First-principles data

ordered Mg0.25Cd0.5Zn0.25Te (P-42m) by PET-OMAD-S (machine-learned potential) → arithmetic mean of the Voigt and Reuss shear moduli 15.10 GPa, Hill-averaged Young's modulus 40.35 GPa, elastic constant C11 54.08 GPa, elastic constant C12 35.11 GPa, elastic constant C13 34.65 GPa, elastic constant C33 52.81 GPa
ordered In0.5Ga0.5S (P3m1) by HSE06+D3(BJ) → calculated smallest direct gap 1.937 eV, hole effective mass m_h* harmonically averaged over directions 0.376 m₀
AlIn3N4 (P-43m) by PET-OMAD-S (machine-learned potential) → lattice thermal conductivity (κ_xx + κ_yy + κ_zz)/3 at 300 K 60.27 W/(m·K), isotropic average of the lattice thermal conductivity tensor at 300 K in the absence of isotopic disorder 61.03 W/(m·K)
Al2GaTi (I4/mmm) by DFT (PBEsol) → D(E) averaged from about 0.2 eV below to about 0.2 eV above E_F 0.395 states/eV per atom, average v_F 5.179 10⁵ m/s, arithmetic mean of the Voigt and Reuss shear moduli 88.04 GPa, Hill-averaged Young's modulus 209.5 GPa, elastic constant C11 201.6 GPa, elastic constant C12 101.5 GPa
LaSi3Ge2 (Imm2) by HSE06 hybrid DFT → D(E) averaged from about 0.4 eV below to about 0.4 eV above E_F 0.363 states/eV per atom, highest Γ-point phonon frequency of the simulation cell 331.2 1/cm, mixing enthalpy with respect to Immm LaGe5 and Immm LaSi5 35.48 meV atom⁻¹
Cu3Au2Sn (C2/m) by r2SCAN meta-GGA → lowest Γ-point phonon frequency excluding acoustic modes (imaginary reported as negative) 68.47 1/cm
ZnBeS2 (P-4m2) by PBEsol+D3(BJ) → bulk modulus B_0 92 GPa
Mg2CdHg4S7 (R3m) by PET-MAD-S 1.6+D3(BJ) (machine-learned potential) (remark: without LO-TO splitting) → ω_max(Γ) 377 1/cm